Simulation summary

r²SCAN+rVV10//rev-vdW-DF2 run on I-transfer step from adsorbed Al(CH3)I2 to the Mo(321) surface, Al(CH3)I2* → Al(CH3)I* + I* (remark: the same calculation in rev-vdW-DF2 missed its lab check; no saddle, as the path falls straight to the products; a reactant or product has no intact minimum) finished: energy of the highest point on the proposed path relative to the gas-phase reactant = -3.42 eV